{"compound": "Ba2MoO5", "space_group": "I4cm", "method": "r2SCAN, for one domain at 0 K", "magnitude of the longitudinal piezoelectric coefficient d_33 along c [pC/N]": 20.6}
{"compound": "Bi2FeScO6", "space_group": "Pc", "method": "r2SCAN+U, for one domain at 0 K", "magnitude of the longitudinal piezoelectric coefficient d_33 along c [pC/N]": 96.7}
{"compound": "Ba13La2Ti16O48", "space_group": "R3m", "method": "r2SCAN, for one domain at 0 K", "magnitude of the longitudinal piezoelectric coefficient d_33 along c [pC/N]": 16.8}
{"compound": "SrHgSiS4", "space_group": "Pnn2", "method": "r2SCAN+rVV10, for one domain at 0 K", "magnitude of the longitudinal piezoelectric coefficient d_33 along c [pC/N]": 2.6}
{"compound": "wurtzite MgS", "space_group": "P63mc", "method": "r2SCAN+rVV10, for one domain at 0 K", "magnitude of the longitudinal piezoelectric coefficient d_33 along c [pC/N]": 13.8}
{"compound": "KBa7Fe2Ti3Nb3O24", "space_group": "R3m", "method": "PBEsol+U, for one domain at 0 K", "magnitude of the longitudinal piezoelectric coefficient d_33 along c [pC/N]": 15.6}
{"compound": "SrMgZn2O4", "space_group": "Pmn2_1", "method": "r2SCAN, for one domain at 0 K", "magnitude of the longitudinal piezoelectric coefficient d_33 along c [pC/N]": 12.8}
{"compound": "Mg3Al3N5", "space_group": "R3m", "method": "r2SCAN, for one domain at 0 K", "magnitude of the longitudinal piezoelectric coefficient d_33 along c [pC/N]": 3.6}
{"compound": "YGaAlN3", "space_group": "Cc", "method": "r2SCAN, for one domain at 0 K", "magnitude of the longitudinal piezoelectric coefficient d_33 along c [pC/N]": 11.4}
{"compound": "layered perovskite strontium pyroniobate", "space_group": "Cmc2_1", "method": "r2SCAN, for one domain at 0 K", "magnitude of the longitudinal piezoelectric coefficient d_33 along c [pC/N]": 24.3}
{"compound": "MgTiWO6", "space_group": "R3", "method": "r2SCAN, for one domain at 0 K", "magnitude of the longitudinal piezoelectric coefficient d_33 along c [pC/N]": 9.4}
{"compound": "TiSnF6", "space_group": "P1", "method": "r2SCAN, for one domain at 0 K", "magnitude of the longitudinal piezoelectric coefficient d_33 along c [pC/N]": 7.0}